[HSEsol] AuGaTe3 [P-1], (010) surface, 12.8 Å film: calculated minimum vertical band gap = 0.376 eV
[DFT (r2SCAN)] Ta2Ru5Al3 [P-1]: lattice constant a = 4.327 angstrom, b-axis lattice constant = 5.277 angstrom, c = 6.852 angstrom
[DFT (r2SCAN)] Pd2AuSi4 [R-3m], neutral Si-on-Au antisite, 28-atom cell: DOS within ~0.4 eV of E_F = 0.290 states/eV per atom
[optB86b-vdW] Sn5S6 [C2/m]: calculated minimum vertical band gap = 0.452 eV
[DFT (LDA)] Mg3S2Se [Cm]: conduction-band effective mass = 0.22 m_0
[DFT (r2SCAN)] SrPd3CuB [P6/mmm], point defect v(Cu)^{0}, 36-atom host supercell, chemical potentials taken from the elemental phases: ΔE_f = 0.8 eV
[HSE12] Sn5SSe4 [C2/m], (100) surface, 12.1 Å film (remark: doubtful: the cells may differ in a second way, such as a distortion that only some of them made, so their differences needn't come from the stated change): ionisation energy = 5.1 eV
[hybrid DFT (HSE06)] RuCo2Ni3Al6 [P2/m]: DOS within ~0.4 eV of E_F = 0.262 states/eV per atom, spin polarisation in the vicinity of the Fermi level = 0.54 %, maximum site-projected spin moment = 1.371 μB
[DFT (LDA)] SrO2 [Cmcm] (remark: doubtful: it includes the strain energy of another functional's geometry): E_form = -2.2 eV per atom [experimental value: SrO2 (I4/mmm): formation enthalpy = -630.9 kJ/mol (298 K)]
[BLYP] NbW3Pt2Al6 [R3m] (remark: doubtful: it includes the strain energy of another functional's geometry): mixing enthalpy with respect to R-3m W2PtAl3 and R-3m Nb2PtAl3 = -17.74 meV per atom
[DFT (r2SCAN)] Ce2Cu2In [P4/mbm]: E_form = -0.2 eV per atom
[rVV10] PtSnNb2S8 [Pm], two-dimensional (2D) nanosheet, 2-layer: DOS within ~0.2 eV of E_F = 0.362 states/eV per atom
[hybrid DFT (HSE06)] Fe3Ir8, (100)-oriented slab, roughly 8 Å in thickness, corresponding to a {510} face of the cubic parent: DOS within ~0.2 eV of E_F = 0.525 states/eV per atom, spin polarisation in the vicinity of the Fermi level = -1.58 %, maximum site-projected spin moment = 3.605 μB
[HSEsol] PuOBr [P4/nmm], (100) face, 10.1 Å thick film (remark: doubtful): conduction band minimum below the vacuum level = 2.0 eV
[r²SCAN+rVV10] Ag2Cu3F8 [C2/m], (110) face, 15.3 Å thick film (remark: doubtful: the cells may differ in a second way, such as a distortion that only some of them made, so their differences needn't come from the stated change): conduction band minimum below the vacuum level = 5.8 eV
[DFT (r2SCAN)] VW [Fd-3m], (001) face, 12.2 Å thick film: work function Φ = 3.7 eV